Crystal  Symmetry  System  Functional  Calculated band-gap energy [eV]  experiment
Sr4TaNbO9 (strontium tantalum niobium oxide)  P3c1  -  HSE06  5.53  -
CrWN2 (chromium tungsten nitride)  Cm  -0.75% isotropic strain within the (001) plane  HSE06  0.00  -
V2B (vanadium boride)  I4/mcm  under an applied pressure of 20 GPa  LDA  0.00  -
Ru-Co compound Ru2Co5  R-3m  -  r²SCAN+rVV10  0.00  -
LaLuO3 (lanthanum lutetium oxide)  Imma  -  WC  3.54  LaLuO3 (perovskite, Pnma): optical gap 5.6 eV
VSiP  P4/nmm  -  SCAN  0.00  -
Os-Fe-Ga compound Os4FeGa5  P4/mmm  -1.6% isotropic strain within the (110) plane  r²SCAN-L  0.00  -
PdCuAsSeS  Cmc2_1  -  PBEsol  0.00  -
high quartz (SiO2)  -  uniaxial strain ε = -2.4% along [0001]  M05-2X  10.74  unstrained SiO2 (phase not stated): band gap 9.0 eV (indirect)
Rb4HfS4 (rubidium hafnium sulfide)  I-42m  -  MS2  2.81  -
C8H20Cu2I2N4S4  P-1  +0.75% isotropic strain within the (010) plane  HSE06+D3  3.30  -
MoSn4C5 (molybdenum tin carbide)  P3m1  -  LDA  0.00  -
Al2IrCrO8 (aluminum iridium chromium oxide)  Cmmm  in the Sc2IrCrO8 lattice  PBEsol  0.00  -
SrCaIrPtSn4  Amm2  -0.5% isotropic strain within the (001) plane  PBEsol  0.00  -
NiCo4Ge2 (nickel cobalt germanide)  R-3m  -1.5% isotropic strain within the (0001) plane  HISS  0.00  -
Zr2Ta2NbCo  C2/m  -  SCAN  0.00  -